Computed values

We ran PET-OMat-S (machine-learned potential) on monoclinic CsGd2RbSe4 (P2/m) and found that its energy of mixing from RbGdSe2 and CsGdSe2 in the R-3m structure is 4.488 meV/atom.
We ran HSE06 on Cs3RbGd4Se8 (R-3m) (remark: doubtful: it includes the strain energy of another functional's geometry) and found that its energy of mixing from RbGdSe2 and CsGdSe2 in the R-3m structure is 3.387 meV/atom.